Simulation summary

## NaSr2AcO4 (space group P2/m)
r2SCAN meta-GGA results
formation energy per atom: -2.84 eV atom⁻¹

## Au4Sc2Zn3 (space group #12)
r2SCAN meta-GGA results
formation energy per atom: -0.55 eV atom⁻¹

## Y10SiSb5 (space group Pmc21)
r2SCAN+rVV10 results
formation energy per atom: -1.07 eV atom⁻¹

## Bi2O6Sc (space group #150)
r2SCAN meta-GGA results
formation energy per atom: -1.73 eV atom⁻¹

## Sn4Bi (space group P21/c)
r2SCAN+rVV10 results
formation energy per atom: 0.13 eV atom⁻¹

## Sc2Mn2Ge2C (space group I4/mmm)
r2SCAN meta-GGA results
formation energy per atom: -0.61 eV atom⁻¹

## Rb4TlF5 (space group I4)
r2SCAN meta-GGA results
formation energy per atom: -2.67 eV atom⁻¹

## Li3Ni2O6Ru (space group #12)
r2SCAN+U results
formation energy per atom: -1.67 eV atom⁻¹

## Li2MnO7P2 (space group #14)
r2SCAN+U results
formation energy per atom: -2.55 eV atom⁻¹

## AlBa3GaSn2 (space group #44)
r2SCAN meta-GGA results
formation energy per atom: -0.69 eV atom⁻¹

## CoPaS4U (space group #2)
r2SCAN meta-GGA results
formation energy per atom: -1.54 eV atom⁻¹

## CoLaS3 (space group #62)
r2SCAN meta-GGA results
formation energy per atom: -1.45 eV atom⁻¹